First-principles data

YCo4Ga8 (I4/mmm), neutral H at an interstitial site, 26-atom supercell, referenced to the pure elements by GGA-PBEsol -> defect formation energy 0.02 eV
HfCoNiIn (F-43m) by r²SCAN (remark: doubtful) -> lowest optical phonon at the zone centre (negative if imaginary) 164.2 cm⁻¹
Ga2Al3P3Sb2 (Cm), Mg replacing Ga (site 1 of 2), 1-in-6 replacement by HSE -> calculated widest gap near the Fermi level 1.176 eV, calculated gap between filled and empty levels 0.000 eV
stannite-type Cu2ZnGeTe4, Co replacing Ge, 1-in-4 replacement by GGA-PBEsol (remark: doubtful: the moment doesn't fit the electron count, so bands are partly filled on this k-mesh) -> net spin moment of the cell 2.108 μB, largest spin moment on one atom 1.461 μB
CaPdGe(010) slab (P21/c), slab thickness = 11.4 Å by r²SCAN -> work function 3.54 eV
Na3GaI4 (I4/mmm) by HSE -> calculated band gap 2.76 eV
CdZn3S2Se2(010) slab (Cm), slab thickness = 4.0 Å by DFT-LDA -> electron affinity 3.38 eV
Ti3Nb3Al10 (Cmmm), neutral Al vacancy (next to 6 Al, 2 Nb and 4 Ti), 32-atom cell by DFT-LDA -> density of states within about 0.4 eV of the Fermi level 0.608 states/eV per atom
RuRhAl4 (Cmmm) by GGA-PBEsol (remark: doubtful: it relaxed to a cell whose proportions differ from the given one's by over 8%) -> volume 13.8 Å³/atom
TiTaNbIr (F-43m), neutral Ta-site vacancy, 32-atom supercell, referenced to the pure elements by DFT-LDA (remark: doubtful: it includes the strain energy of another functional's geometry) -> defect formation energy 3.65 eV
In7As5Sb2 (I-4m2), neutral As-on-Sb antisite, 28-atom cell by HSE -> calculated gap between filled and empty levels 0.101 eV
epsilon-molybdic anhydride, Se replacing Mo, doped with 25% selenium by r2SCAN+rVV10 -> lattice constant a 4.078 Å, lattice constant b 3.454 Å, lattice constant c 7.486 Å, mean distance from the doped site to its 4 nearest neighbours 1.666 Å, change in volume per atom 3.696 %